First-principles data

## Sc2PTe2 (R-3m)
r2SCAN+rVV10 results
resistivity times mean free path along worst axis: 79.6 ×10⁻¹⁶ Ω m²

## calcium chromium rhodium oxide Ca2CrRhO6 (P21/c)
r2SCAN+U results
resistivity times mean free path along worst axis: 49.4 ×10⁻¹⁶ Ω m²
spin polarisation of current: 100 %

## intermetallic CoNiZn2 (P4/mmm)
r2SCAN meta-GGA results
resistivity times mean free path along worst axis: 16.6 ×10⁻¹⁶ Ω m²

## yttrium ruthenium iridium carbide YRu2IrC (P4/mmm)
r2SCAN meta-GGA results
resistivity times mean free path along worst axis: 17.6 ×10⁻¹⁶ Ω m²

## Rb2AcF6 (Immm)
r2SCAN meta-GGA results
resistivity times mean free path along worst axis: 220 ×10⁻¹⁶ Ω m²
spin polarisation of current: -100 %

## hafnium sulfide Hf3S (Cmcm)
r2SCAN meta-GGA results
resistivity times mean free path along worst axis: 27.1 ×10⁻¹⁶ Ω m²

## intermetallic Ca2In5Sn5 (P-1)
r2SCAN meta-GGA results
resistivity times mean free path along worst axis: 23.1 ×10⁻¹⁶ Ω m²

## titanium rhodium arsenide TiRhAs (P-62m)
r2SCAN meta-GGA results
resistivity times mean free path along worst axis: 39.7 ×10⁻¹⁶ Ω m²

## intermetallic Ba3Ga2Sn4 (C2/m)
r2SCAN meta-GGA results
resistivity times mean free path along worst axis: 35.5 ×10⁻¹⁶ Ω m²

## Mg5Au3 (I4/mcm)
r2SCAN meta-GGA results
resistivity times mean free path along worst axis: 16.4 ×10⁻¹⁶ Ω m²

## Rb3Cr2SnBr9 (P-3m1)
r2SCAN+U+rVV10 results
resistivity times mean free path along worst axis: 161 ×10⁻¹⁶ Ω m²
spin polarisation of current: 100 %

## MgHf (P4/nmm)
r2SCAN meta-GGA results
resistivity times mean free path along worst axis: 41.9 ×10⁻¹⁶ Ω m²